InBO3 (indium orthoborate) (P-31c, #163), (10-12) facet | r2SCAN | surface energy γ: 1.0 J m-2
Ag1 Hg1 Th4 (I422, #97), (211) facet | r2SCAN+rVV10 | surface energy γ: 1.3 J m-2
LiMg7GeV15O32 (R3) | r2SCAN+U | maximum local moment m_max: 1.51 μ_B | saturation magnetic polarisation J_s: 0.00 T | lowest energy among non-FM spin configurations, referenced to FM: -20 meV per magnetic atom
C3 Ir1 Ta4 (P6_3/mmc, #194) | r2SCAN | E_f: -0.6 eV atom⁻¹
HfAl4C4 (P-3m1) | r2SCAN | magnetic moment per atom: 0.0 μB per atom
Pt1 Te1 (R-3m, #166), (0001) facet | RPBE | DFT-RPBE adsorption energy E_ads of O: 2.08 eV
Al3 Er1 Ir2 (P6/mmm, #191), (22-41) facet | r2SCAN | surface energy γ: 1.7 J m-2
Er1 Ni1 Sc1 (Pm, #6), H_i center | r2SCAN (remark: 4f moments left out) | binding energy of a single interstitial H atom: 0.90 eV | partial atomic volume of a single added H atom: 1.4 Å^3 | net cell magnetic moment change ΔM for one added H atom: 0.00 μ_B
ZnB2O4 (zinc metaborate) (I-4, #82) | r2SCAN+rVV10 | bulk modulus K: 204 GPa
As8 Pb1 Si6 Zn2 (P4_332, #212) | r2SCAN | magnetic moment per atom: 0.0 μB per atom
Be1 Mg1 O4 Sn1 (Pnma, #62) | HSE06 | V/N: 10 Å^3/atom
C1b MnCoSb | r2SCAN | density ρ: 7.84 g/cm^3 | atomisation energy per atom: 3.64 eV atom⁻¹ | density of states at the Fermi level: 0.676 per eV per atom
N3 Sc1 W1 (C2/c, #15) | r2SCAN | hydrogenic donor binding energy: 83.7 meV | donor Bohr radius: 5.1 angstrom | effective static dielectric constant seen by a point charge: 16.9
Lu2 O5 Se2 Ti2 (I4/mmm, #139) | r2SCAN | mean surface energy of the equilibrium morphology: 0.24 J m-2 | surface area fraction of the dominant form on the equilibrium crystal shape: 84 % | elongation of the Wulff polyhedron: 1
Ca1 O6 Si1 Te1 (P312, #149) | r2SCAN+rVV10 | V/N: 12 Å^3/atom
KTlAl2As4S10 (P1), (110) surface | r2SCAN | surface energy γ: 0.2 J m-2
Ca2 Co6 K1 Mg2 Si6 Y2 (I4/mmm, #139) | r2SCAN+rVV10 | mean surface energy of the equilibrium morphology: 0.74 J m-2 | surface area fraction of the dominant form on the equilibrium crystal shape: 68 % | flatness of the minimum-surface-energy crystal shape: 4.18 | elongation of the Wulff polyhedron: 1 | sphericity of the equilibrium crystal shape: 0.66 | nanoparticle formation energy (size 5 nm): -0.371 eV atom⁻¹
Be1 Ga3 Ta2 Zr3 (P6_3/mcm, #193) | PBEsol | calculated E_g: 0.0 eV
LiCdAlP2 (I212121) | HSE06 | calculated E_g: 2.1 eV
Ca1 Mo6 Na2 Se8 (P1, #1) | r2SCAN | rigidity modulus: 25 GPa | Young's modulus E: 61 GPa
B2 Ba2 Ca1 N4 (C2/m, #12) | r2SCAN+rVV10 | E_f: -1.3 eV atom⁻¹
Co1 Ir1 Si1 (Pnma, #62) | r2SCAN | rigidity modulus: 100 GPa | Young's modulus E: 265 GPa
Cs5SbO5 (Pna21), no spin | r2SCAN | calculated lowest direct bandgap: 1.45 eV
Ag2 Se6 Ta3 (Cmc2_1, #36), spin-unpolarized | r2SCAN | density ρ: 8.45 g/cm^3 | atomisation energy per atom: 4.77 eV atom⁻¹ | density of states at the Fermi level: 0.312 per eV per atom